DFT results

atomic N adsorbed on α-quartz SiO2(0001) with 9.7 F per nm², coverage 0.70 per nm² by ωB97M-V//r2SCAN+rVV10 (remark: not checked against measurements; at best metastable, as a reacted form is lower in r2SCAN+rVV10) → adsorption energy (negative if bound) -0.07 eV, adsorption energy (against half a free N2 molecule) 4.94 eV
4H-SiC, nitrogen–phosphorus complex (N<sub>C</sub>–P<sub>Si</sub>), polytype 4H, total charge Q = 0, local symmetry Cs by DFT-r2SCAN → mean distance from P to 3 C neighbours (for the defect's P) 1.804 Å, mean distance from N to 3 Si neighbours (for the defect's N) 1.783 Å, net spin moment 0 μB
SiH<sub>3</sub>N(CH<sub>3</sub>)<sub>2</sub>(ads) → N(CH<sub>3</sub>)<sub>2</sub>(ads) + SiH<sub>3</sub>(ads) on the Si-terminated (111) surface of CoSi<sub>2</sub> at a PF<sub>3</sub> precoverage of 1.8 nm⁻², lateral cell area: 1.12 nm² by rev-vdW-DF2 (remark: a lower path may have been missed) → N-Si distance in the transition state (breaking bond) 1.98 Å, magnitude of the transition state's imaginary frequency (rigid slab) 169 cm-1, net Bader charge on the adsorbate in the transition state -0.20 e, zero-point correction to the forward barrier -0.03 eV
C diffusion along the coincidence interface of Mo(110) with TiN(001), commensurate 12:10 interface supercell, rotated 26.2°, TiN strained -1.9%/-4.1% by DFT-PBEsol (remark: the same calculation in r2SCAN missed its lab check; an idealized interface) → activation energy including any defect formation (along [-111]) 2.35 eV, activation energy including any defect formation (along [1-12]) 2.35 eV, activation energy in the easiest direction minus the bulk's 1.01 eV, activation energy in the easiest direction minus the bulk's, plus the segregation energy -1.73 eV
HF* → F* + H* step on Si-terminated TaSi<sub>2</sub>(10-12) carrying a preadsorbed fluorine density of 19.6 per nm², lateral cell area: 1.53 nm² by rev-vdW-DF2 (remark: this method missed its lab check on clean surfaces' barriers; the surface itself rearranges; the layer rearranges into a lower form than its reference; the layer has a lower arrangement that the search missed; counts from the reactant's rearranged layer; the top may be too high, as its layer is in a higher form than the reactant's; may include a further rebuilding of the surface; a lower path, on which other bonds change too, may exist) → activation barrier from the adsorbed reactant 2.18 eV
sphalerite ZnTe, chlorine–phosphorus complex (Cl<sub>Te</sub>–P<sub>Te</sub>), defect charge 0, Cs point symmetry by RPBE at r2SCAN's lattice → mean distance from P to 4 Zn neighbours (for the defect's P, 64-site cell, one k-point) 2.323 Å, mean distance from Cl to 3 Zn neighbours (for the defect's Cl, 64-site cell, one k-point) 2.606 Å
amorphous In-Zn-O with In:Zn = 1:3, Zn atom (bonded to 4 O at 1.93 to 2.10 Å), quenched sample no. 7, free of defects by LAK on r2SCAN geometries (remark: such values missed their lab check; a learned potential made the glass) → quadrupole coupling C_Q of ⁶⁷Zn -22.9 MHz
ferroelectric LiTaO3 [R3c], Ce on Ta's site by DFT-r2SCAN → Bader charge of the Ce atom (defect charge +3) 2.40 e, Bader charge of the Ce atom (defect charge +1) 2.42 e, Bader charge of the Ce atom (defect charge -1) 2.41 e, Bader charge of the Ce atom (defect charge -2) 2.17 e
reaction NiCl2* + Si* → NiCl* + SiCl* on Ni/Si-terminated NiSi(010) (axes b < a < c) by harmonic transition-state theory on optB88-vdW//rev-vdW-DF2 (remark: the same calculation in rev-vdW-DF2 missed its lab check on barriers; the barrier may be too low, as DFT didn't follow the whole path) → log10 of the forward rate constant in s⁻¹ (200 °C, per site at unit coverages) 10.0, log10 of the forward rate constant in s⁻¹ (300 °C, per site at unit coverages) 10.4, log10 of the forward rate constant in s⁻¹ (400 °C, per site at unit coverages) 10.8, log10 of the backward rate constant in s⁻¹ (300 °C, per site at unit coverages) 5.0
Ga<sub>2</sub>O<sub>3</sub> (amorphous), O atom (of a hydroxyl; neighbours Ga at 1.86 Å (which has 4 O), Ga at 1.95 Å (5 O); H at 1.009 Å; 1.01 Å from the defect) at interstitial H (charge +1; as a hydroxyl; nearest metals Ga at 2.4 Å, Ga at 2.4 Å, Ga at 2.6 Å, Ga at 2.7 Å and Ga at 3.4 Å), spectrum broadened by 1 eV, photon energies calibrated using the experimental ZnO peak by r2SCAN with half a core hole (remark: such values missed their lab check; a learned potential made the glass) → onset of the O K-edge absorption (where the cross-section reaches 0.25 Mb) 533.95 eV, centroid of the O K-edge absorption (over 528 to 548 eV) 540.38 eV, peak energy of the O K-edge absorption (1st of 3 peaks) 537.4 eV, peak energy of the O K-edge absorption (2nd of 3 peaks) 539.9 eV, peak energy of the O K-edge absorption (3rd of 3 peaks) 542.3 eV
SiO2 on Si(110), Si atom (bonded to 2 O at 1.61 to 1.62 Å, 1 N at 1.70 Å and 1 Si at 2.33 Å; bonded to the added N; 1.3 Å into the amorphous SiO2 from the interface) at a Si dangling bond (backed by two O and one Si) with added NH2 (charge 0; 1.7 Å into the amorphous SiO2 from the interface) in a stack by r2SCAN ΔSCF on HSE06 geometries (remark: atoms' shifts narrowly missed their lab check; one small model of the interface; the frozen core made Si's shifts 12% too large in test molecules) → core-level Si 2p binding-energy shift (relative to the same atom without the defect) 0.12 eV
β-Si3N4(0001) with 6.0 NH2 and 6.0 NH per nm², band of the symmetric Si-N stretch of NH bonded to two Si (mixed with the rock of CH3 bonded to Si; symmetric Si-C stretch of CH3 bonded to Si; one mode per cell) at the reacting site after the step N-H* + SiMe3Cl → N-SiMe2Cl* + CH4, 1.5 nm² cell by DFT-PBEsol (remark: not checked against measurements; the product may have lower forms; less sure, as it couples to atoms that were held) → infrared intensity (per cell, field normal to the surface) 1.6 km/mol
uncoated GaN(10-10) substrate, ordered monolayer of the carboxylic acid C13H23F3O2 (R-COOH → RCOO* + H*, R = 12,12,12-trifluorododecyl, H* on a surface anion), Γ = 3.04 molecules nm⁻², 1/cell by rev-vdW-DF2 (remark: this kind of calculation missed its lab check) → monolayer thickness (from the uncoated surface's top atom to the molecules', not counting H) 12.0 Å
O/Ir(111) at θ = 1/4 ML, fcc hollow sites, (2×2), band of the Pt-C stretch of CH3 bonded to Pt (2 modes per cell) at the reacting site after the step Pt(MeCp)Me3 → C9H15Pt* + H* (Pt(MeCp)Me3 dissociates at a C-H bond of the ring's methyl), A<sub>cell</sub> = 1.0 nm² by r2SCAN+rVV10 (remark: the product may have lower forms) → mean length of the stretching bonds 2.049 Å, Cartesian force constant between the bond's two atoms (along the bond) 10.8 eV/Å², share of the named motion in the band 71 %
wurtzite AlN, technetium-for-aluminum substitution (Tc<sub>Al</sub>), charge +1, spin 1/2, about Cs symmetry, nucleus: Al with 4 N at 1.87 to 1.91 Å, 3.16 Å from the atom with the most spin, mean of 2 alike by DFT-HSE06 (remark: the isotropic part lacks core polarization) → isotropic ²⁷Al hyperfine coupling a 15.5 MHz, axial ²⁷Al hyperfine coupling b (A∥ = a + 2b) 1.72 MHz
O_1 on clean InAs(110) by transition-state theory on HSE06//r2SCAN+rVV10 with r2SCAN+rVV10's prefactor (remark: the same calculation in r2SCAN+rVV10 missed its lab check on barriers; the saddle lies beneath the surface; the prefactor is assumed, and may be tenfold off) → rate per path of hopping in the easiest direction (25 °C) 4.9e-21 s⁻¹, rate per path of hopping in the easiest direction (100 °C) 2.3e-14 s⁻¹, rate per path of hopping in the easiest direction (250 °C) 9.4e-07 s⁻¹, rate per path of hopping in the easiest direction (400 °C) 0.016 s⁻¹
C-substituted perovskite SrHfO<sub>3</sub> (1 C on Hf sites per 8 formula units), sp. gr. P1, zero external stress by DFT-PBEsol (remark: not checked against measurements) → lowest zone-center optical phonon (40-atom cell, no LO-TO splitting) 51 cm-1, highest zone-center optical phonon (40-atom cell, no LO-TO splitting) 1401 cm-1
isolated Mo adatom on Au(111) under 3% biaxial compressive strain by DFT-PBEsol (remark: the same calculation in r2SCAN+rVV10 missed its lab check on metal adatoms; the adatom is metastable, as it's lower once it enters or rearranges the surface) → adsorption energy from the free atom (negative if bound) -2.852 eV
a-InGaZnO (In:Ga:Zn = 1:4:1), Ga atom (bonded to 4 O; 3.05 Å from the defect) at an O vacancy (charge +2; the missing O was bonded to 1 In, 1 Ga and 1 Zn; nearest metals Ga at 2.0 Å, Zn at 2.3 Å, In at 2.8 Å, Ga at 3.1 Å and Zn at 3.1 Å) by DFT-r2SCAN (remark: such values missed their lab check; a learned potential made the glass; includes a lasting rearrangement of the glass) → quadrupole coupling C_Q of ⁷¹Ga 9.3 MHz, field-gradient asymmetry η 0.71
oxygen atom transfer between VOCl<sub>3</sub> and CO to give VCl<sub>3</sub> and CO<sub>2</sub> in the gas phase by ωB97X-D3(BJ) → reaction entropy at 298 K and 1 bar 12.1 J/(mol K)
Ge(100)-(2×1):H (one H on each dimer atom) with 4.7 H per nm² replaced by Br, A = 1.28 nm² per surface cell by HSE06//r2SCAN+rVV10 (remark: r2SCAN+rVV10 missed its lab check on level shifts) → highest occupied level of the slab's upper half (relative to vacuum) -6.20 eV, lowest unoccupied level of the slab's upper half (relative to vacuum) -4.45 eV
(001)-stacked superlattice of perovskite-structured CaTiO<sub>3</sub> and CaZrO<sub>3</sub>, P21 phase, 1/1 stacking of cation planes, no applied stress by DD-PBE0 on r2SCAN+rVV10 geometries (remark: not checked against measurements) → calculated band gap 4.48 eV
amorphous In-Zn-O with In:Zn = 1:1, O atom (bonded to 3 In and 1 Zn; 3.08 Å from the defect) at interstitial H (charge -1; as a hydroxyl; nearest metals Zn at 2.3 Å, In at 2.5 Å, Zn at 2.5 Å, Zn at 2.7 Å and In at 3.0 Å) by DFT-r2SCAN (remark: not checked against measurements; a learned potential made the glass; it may ionize in a larger cell; metals trap two of the electrons, and in HSE06 such forms are almost never as stable as charge +1; includes a lasting rearrangement of the glass; without the cell's charged background, about 0.2 eV higher per unit of positive charge; with the core hole its sign may differ) → initial-state O 1s binding-energy shift (relative to its element's mean in the defect-free film) 0.21 eV, initial-state O 1s binding-energy shift (relative to the same atom without the defect) 0.19 eV
rutile SnO2 [P42/mnm], Au migration by the interstitial mechanism, path: the lowest for long-range travel along one line, charge +3 by DFT-HSE06 (remark: not checked against measurements) → lowest principal value of the saddle's elastic dipole less the ground state's orientation average (positive if it expands the crystal) -3.1 eV, middle principal value of the saddle's elastic dipole less the ground state's orientation average (positive if it expands the crystal) 1.1 eV, highest principal value of the saddle's elastic dipole less the ground state's orientation average (positive if it expands the crystal) 1.1 eV
SiO<sub>2</sub>/Si<sub>0.75</sub>Ge<sub>0.25</sub>(001) strained to Si, Si dangling bond (backed by two Si and one Ge, a centre of the Pb family) with added S near the interface, distance from interface 1 into the Si<sub>0.75</sub>Ge<sub>0.25</sub>: 0.9 Å by DFT-r2SCAN (remark: one site in one model; shallow levels aren't counted; a lower structure may be missing) → stable charge across the gap of Si0.75Ge0.25 -1 e
Lu<sub>2</sub>Ni<sub>2</sub>In [Cmmm], orientation average, monocrystalline, completely diffuse surface scattering, lattice constant a < b by PBEsol + a Boltzmann size-effect model (remark: not checked against measurements; its bulk resistivity comes from a calculation that missed its lab check) → thin-film resistivity at 295 K (5 nm thick) 36.1 μΩ cm, thin-film resistivity at 295 K (10 nm thick) 27.3 μΩ cm, thin-film resistivity at 295 K (20 nm thick) 22.6 μΩ cm, thin-film resistivity at 295 K (50 nm thick) 20.0 μΩ cm
GaSb (F-43m) with Sn on 6.25% of the Ga sites (1.1×10²¹ cm⁻³), periodic array of neutral dopants, at the undoped r2SCAN+rVV10 lattice, no spin-orbit coupling by DFT-r2SCAN (remark: not checked against measurements) → number of free electrons per dopant 1
amorphous In-Ga-Zn oxide (In:Ga:Zn = 1:1:2), Zn atom (bonded to 4 O; 3.50 Å from the defect) at interstitial H (charge -1; as a hydroxyl; nearest metals Ga at 2.3 Å, Zn at 2.4 Å, In at 3.0 Å, Ga at 3.1 Å and In at 3.1 Å) by DFT-r2SCAN (remark: such values missed their lab check; a learned potential made the glass; it may ionize in a larger cell; metals trap two of the electrons, and in HSE06 such forms are almost never as stable as charge +1) → quadrupole coupling C_Q of ⁶⁷Zn -14.3 MHz, field-gradient asymmetry η 0.56
isolated Y adatom on Al(100) by transition-state theory on RPBE with r2SCAN+rVV10's prefactor (remark: the same calculation in r2SCAN+rVV10 missed its lab check on barriers) → rate per path of hopping in the easiest direction (25 °C) 120000 s⁻¹, rate per path of hopping in the easiest direction (100 °C) 3.5e+06 s⁻¹, rate per path of hopping in the easiest direction (250 °C) 1.7e+08 s⁻¹, rate per path of hopping in the easiest direction (400 °C) 1.4e+09 s⁻¹
o-ZrO<sub>2</sub> (Pca2₁, polar) with 1.56% of O sites vacant and uncompensated, pseudomorphic to the polar phase's (111) plane biaxially strained by 0%, adopting its own minimum-energy orientation, Zr<sub>32</sub>O<sub>63</sub> cell by r2SCAN+rVV10 → mean Bader charge of Zr 2.65 e, mean Bader charge of O -1.35 e
the gas-phase ligand exchange Nb(CH3)3Cl2 + SiH3N(CH3)2 → Nb(N(CH3)2)(CH3)2Cl2 + SiH3CH3 by transition-state theory with Eckart tunneling on PBE0-D3(BJ)//ωB97X-D3(BJ) (remark: not checked against measurements) → log10 of the rate constant in cm³ molecule⁻¹ s⁻¹ (100 °C, high-pressure limit) -28.8, log10 of the rate constant in cm³ molecule⁻¹ s⁻¹ (200 °C, high-pressure limit) -26.4, log10 of the rate constant in cm³ molecule⁻¹ s⁻¹ (300 °C, high-pressure limit) -24.8, log10 of the rate constant in cm³ molecule⁻¹ s⁻¹ (400 °C, high-pressure limit) -23.6
GeH(CH<sub>3</sub>)<sub>3</sub>···AlH(CH<sub>3</sub>)<sub>2</sub> product complex formed by gas-phase ligand exchange between GeH<sub>2</sub>(CH<sub>3</sub>)<sub>2</sub> and Al(CH<sub>3</sub>)<sub>3</sub>, S = 0 by ωB97X-D3(BJ) → entropy at 298 K and 1 bar relative to the separated reactants -152.5 J/(mol K), Ge-Al distance (additional bond between the two reactants) 3.11 Å, Ge-Al Mayer bond order (additional bond between the two reactants) 0.14, H-Al distance (additional bond between the two reactants) 1.92 Å, H-Al Mayer bond order (additional bond between the two reactants) 0.20, total Hirshfeld charge on the first reactant's atoms 0.07 e